Computed values

Formula & Case & Method & Remark & Result \\
\hline
low-density amorphous InGaZnO4 (4.75 g/cm³) & O atom (neighbours Ga at 1.81 Å (which has 4 O), Ga at 1.89 Å (4 O), Zn at 2.04 Å (4 O)), defect-free, quenched sample 4 & LAK ΔSCF on r²SCAN geometries & not checked against measurements; a learned potential made the glass & ΔBE(O 1s) relative to the O mean in the defect-free film -0.26 eV \\
clean Rh(111) & O atom (bonded to 3 Rh of the surface) of the adsorbed product of the step OH* → O* + H* (earlier: OH is adsorbed alone), coverage 1.01 per nm² & r²SCAN ΔSCF on r²SCAN+rVV10 geometries & not checked against measurements; the product may have lower forms & oxygen 1s core-electron binding energy shift (ΔCEBE) from O bonded to 2 H in gaseous H2O, after addition of the work function of the surface without adsorbate -5.01 eV; initial-state contribution to ΔCEBE(O 1s) w.r.t. O bonded to 2 H in an isolated H2O molecule, with the work function φ of the adsorbate-free slab added 1.79 eV; final-state (FS) term of the O 1s CLS (ref. O bound to 2 H in H2O gas, adsorbate-free surface WF added) -6.80 eV \\